DFT results

Task: estimate the HSEsol result for substitutional zirconium on the scandium site (ZrSc) in Sc2TiB6 (space group P-31m, #162) (on 1 of 12 sublattice sites).
Answer: mean density of states in a window of roughly ±0.4 eV centred on EF 0.205 states/eV per atom

Q: What does r2SCAN+D3(BJ) give for a freestanding sheet of CaPS3 (space group R-3, #148) (layer number N = 1)?
A: The effective mass of electrons is 0.63 m_0.

Q: What does PBEsol give for a (110)-cut slab of Cs2NaTiBr6 (~8 Å thick)?
A: The CBM depth below vacuum is 3.91 eV.

Q: What does r2SCAN give for Hf3ZnO (space group Cmcm, #63)?
A: The B0 is 161 GPa.

Task: estimate the HSE06 result for Sn3SiO8 (space group Immm, #71) (remark: doubtful: it includes the strain energy of another functional's geometry).
Answer: heat of formation -1.90 eV/atom

Task: estimate the PBEsol result for the (010) Hf3Ti2TaN6 surface (space group C2/m, #12) (14.0 Å thin film).
Answer: surface energy per unit area 2.78 J m-2

Task: estimate the rVV10 result for a freestanding sheet of γ-palladium(II) chloride (4 monolayers).
Answer: CBM depth below vacuum 5.94 eV

Q: What does r2SCAN give for the (010) Cu2NiO3 surface (space group Pmmn, #59) (9.3 Å thin film) (remark: not the ground state; doubtful)?
A: The work function Φ is 4.84 eV.

Task: estimate the r2SCAN+SOC result for blue gold (AuIn2).
Answer: mean density of states in a window of roughly ±0.4 eV centred on EF 0.330 states/eV per atom

Task: estimate the HSE12s result for the (001) K2Ag2GeS4 surface (space group Fddd, #70) (10.4 Å thin film) (remark: doubtful: it includes the strain energy of another functional's geometry).
Answer: surface energy per unit area 0.19 J m-2

Q: What does PBEsol give for the (11-20) V4SnC2Se surface (space group P-6m2, #187) (7.7 Å thin film)?
A: The surface energy per unit area is 2.14 J m-2.

Task: estimate the r2SCAN result for the (110) V3Mo2Ru surface (space group P4/mmm, #123) (8.5 Å thin film).
Answer: surface energy per unit area 2.92 J m-2

Q: What does HSE06 give for the (010) Sc2WBiO8 surface (space group Cmmm, #65) (10.3 Å thin film)?
A: The mean density of states in a window of roughly ±0.2 eV centred on EF is 0.097 states/eV per atom.

Q: What does r2SCAN give for Co2HfSi2 (space group I4/mmm)?
A: The lattice parameter a is 3.699 Å and the unit cell dimension c is 9.552 Å.

Q: What does r2SCAN give for a neutral cesium interstitial (Cs_i) in cesium hexachlorostannate (space group P-3m1, #164) (27-atom simulation cell, with respect to the elemental phases)?
A: The formation energy is -0.61 eV.

Task: estimate the rev-vdW-DF2 result for a neutral missing hafnium atom (VHf) (next to 5 Ge, 5 Hf and 5 Ti) in Hf5Ti5Ge6 (space group Amm2, #38) (32-atom simulation cell, with respect to the elemental phases) (remark: doubtful: it includes the strain energy of another functional's geometry).
Answer: formation energy 3.14 eV